First-principles data

| Crystal | Space group | System | Method | Remark | Result |
|---|---|---|---|---|---|
| amorphous In-Ga-Zn-O (In:Ga:Zn = 2:3:1) | - | O atom (neighbours Ga at 1.88 Å (which has 4 O), Ga at 1.88 Å (4 O), Ga at 1.89 Å (5 O)), no defects, quench #3, broadening = 1 eV, energy calibrated to expt. ZnO peak | r2SCAN with a full core hole | not checked against measurements; a learned potential made the glass | peak cross-section of the O K-edge absorption (1st of 2 peaks) 1.32 Mb; peak cross-section of the O K-edge absorption (2nd of 2 peaks) 1.02 Mb |
| α-quartz GeO2 | - | Cu_Ge, Δμ_i = 0 for all elements, relative to the elemental phases | hybrid DFT (HSE06) | not converged with the cell's size; not checked against measurements | formation energy with Fermi level at valence band top (charge +2) 3.29 eV; formation energy with Fermi level at valence band top (charge -1) 9.46 eV; formation energy with Fermi level at valence band top (charge -2) 13.45 eV |
| Ge(100)(2×1) with two H atoms per dimer (one on each Ge) | - | etch step (*Ge)2(*GeH)GeCl + H2O(g) → (*Ge)2GeCl(OH) + *GeH2 (H2O breaking the Ge-Ge dimer bond), 1.28 nm² surface cell | r2SCAN+rVV10 | so low a frequency is only rough | lower bound on the transition state's imaginary frequency 135 cm-1 |
| gas-phase dissociative electron attachment e⁻ + ScH(NEtMe)2 → Sc(NEtMe)2 + H⁻ | - | - | ωB97M-V//ωB97X-D3(BJ) | not checked against measurements | thermochemical threshold energy at 0 K 2.48 eV |
| amorphous In-Ga-Zn-O (In:Ga:Zn = 1:3:6) | - | In atom (bonded to 5 O; to 6 O without the defect; 2.45 Å from the defect) at an O vacancy holding one H (charge +1; as H on metal; the missing O was bonded to 1 In, 1 Ga and 2 Zn; nearest metals Zn at 1.9 Å, Zn at 2.0 Å, Ga at 2.4 Å, In at 2.4 Å and Zn at 2.9 Å) | LAK on r2SCAN geometries | such values missed their lab check, which had only other elements; a learned potential made the glass; the sign means little, as η is near 1 | quadrupole coupling C_Q of ¹¹⁵In 279 MHz |
| GaN(10-10) with NH2 and H coadsorbed on all surface Ga and N sites, respectively (one per site) | - | reaction N-H* + AlMe3 → N-AlMe2* + CH4 (first ligand exchange), 0.99 nm² supercell | r2SCAN+rVV10 | - | calculated gap of the thin slab with its surface states (before the step) 2.56 eV; calculated gap of the thin slab with its surface states (after the step, with any gaseous product gone) 2.28 eV |
| gas-phase ligand exchange PtH(MeCp)(CH3)2 + SiH4 → PtH2(MeCp)(CH3) + SiH3CH3 | - | - | ωB97X-D3(BJ) | - | Pt-C distance (reacting bond in the first reactant) 2.06 Å; Pt-C Mayer bond order (reacting bond in the first reactant) 0.92; Hirshfeld charge on the Pt in the first reactant 0.41 e; Si-H distance (reacting bond in the second reactant) 1.48 Å; Si-H Mayer bond order (reacting bond in the second reactant) 0.96; Hirshfeld charge on the Si in the second reactant 0.29 e |
| gas-phase reaction of (η5-C5H5)Rh(η2-C2H4)2 with CH3SH to form Rh(C2H4)2(CH3S) and C5H6 | - | - | ωB97X-D3(BJ) | - | activation entropy at 298 K and 1 bar (from separated reactants, singlet path) -172.2 J/(mol K); zero-point contribution to the activation enthalpy (from separated reactants, singlet path) -4.3 kJ/mol |
| amorphous In-Ga oxide (In:Ga = 1:5) | - | O atom (bonded to 1 In and 2 Ga; 2.26 Å from the defect) at an O vacancy (charge 0; the missing O was bonded to 3 Ga; nearest metals Ga at 1.4 Å, Ga at 1.8 Å, Ga at 2.2 Å, Ga at 3.4 Å and Ga at 3.4 Å) | DFT (r2SCAN) | such values missed their lab check; a learned potential made the glass | quadrupole coupling C_Q of ¹⁷O 5.83 MHz; field-gradient asymmetry η 0.68 |
| GaAl7N8 | Cm | Er on Al's site, an ordered alloy, on the 2a site with 4 N neighbours at a mean 1.90 Å | hybrid DFT (HSE06) | this charge state isn't settled | distance from the Er atom to its nearest neighbour, N (charge 0) 2.16 Å; displacement of the Er atom from the lattice site (charge 0) 0.05 Å |
| amorphous In-Ga-Zn oxide (In:Ga:Zn = 2:1:3) | - | In atom (bonded to 6 O; 3.34 Å from the defect) at an O vacancy holding two H (charge +2; as one H on metal and a hydroxyl; the missing O was bonded to 3 In and 1 Zn; nearest metals In at 2.1 Å, In at 2.1 Å, Zn at 2.5 Å, In at 2.6 Å and Zn at 3.2 Å) | DFT (r2SCAN) | such values missed their lab check, which had only other elements; a learned potential made the glass | quadrupole coupling C_Q of ¹¹⁵In -102 MHz; field-gradient asymmetry η 0.89 |
| monoclinic O2Zr | - | Te_O, charge +1, spin 1/2, on the O site with 3 Zr at a mean 2.09 Å, about C1 symmetry, nucleus: Zr with 6 O at 2.04 to 2.31 Å and 1 Te at 2.71 Å, 2.71 Å from the atom with the most spin | DD-PBE0 on HSE06 geometries | this charge is never the stable one; the isotropic part is numerically unsure by about 3 MHz; the isotropic part lacks core polarization | isotropic ⁹¹Zr hyperfine coupling a -60.0 MHz |